Within r2SCAN, BiGdTe3 in R3m, No. 160 is found to have a heat of formation of -0.9 eV per atom.

Within r2SCAN, Al5Sb3Te3 in Cm, No. 8 is found to have a hydrostatic charge constant (dh) of 1.52 pC/N, a max. piezoelectric shear coefficient d_shear of 1.4 pC/N and a highest piezoelectric coupling k² for thickness-shear vibration of 0.1 %.